First-principles data

Formula, Symmetry, Functional, Calculated smallest valence-to-conduction band gap at the same k-point [eV]
Ca2HfO4, Pbam, r²SCAN, 4.366